DFT results

Crystal; System; Theory; Remark; Interstitial-solute segregation energy to the RuAl fracture surface from bulk RuAl (negative for favorable segregation) [eV]
interstitial C at the coincidence interface of RuAl(110) with Ti-terminated TiN(111); solute coverage 1 atom per 1.64 nm², 13:21 coincidence cell, 11.3° rotation, TiN strained 1.7% and -1.2%; r²SCAN; "not checked against measurements; an idealized interface, with no sites tried inside the TiN; the conductor would break within itself first"; -1.05